Computed values

Sn$_5$Se$_6$ in C2/m
functional: PBEsol
volume: 26.8 Å³ per atom

Mo2RuNi in Pmmm
functional: r2SCAN+rVV10
volume: 13.8 Å³ per atom

NaLi3Be2Te2S2 in Cm
functional: PET-MAD-S 1.6 (machine-learned potential)
volume: 19.5 Å³ per atom

ScAg$_5$ in P-62m
functional: PET-OMAD-S (machine-learned potential)
volume: 17.2 Å³ per atom